lanthanum-doped Hf0.5Zr0.5O2, monoclinic P21/c polymorph, 6.25% cation-site substitution, 1.56% of O sites vacant as compensation, in-plane lattice fixed to the polar phase's (001) plane at +2% biaxial strain, most stable orientation of this phase, one Hf15Zr15La2O63 special quasirandom structure by r²SCAN+rVV10 => effective coordination number of lanthanum 6.1, average length of bonds to La 2.355 Å, effective coordination number of hafnium 6.6, average length of bonds to Hf 2.126 Å, effective coordination number of zirconium 6.5, average length of bonds to Zr 2.137 Å
lanthanum-doped ZrO2 in the polar Pca2_1 phase, La on 6.25% of cation sites with compensating V_O on 1.56% of O sites, (001) layer biaxially strained by +1%, one Zr30La2O63 quasirandom cell, no configurational averaging by r²SCAN+rVV10 => effective coordination number of lanthanum 6.6, average length of bonds to La 2.403 Å, effective coordination number of zirconium 6.5, average length of bonds to Zr 2.149 Å, effective coordination number of oxygen 3.3, average length of bonds to O 2.155 Å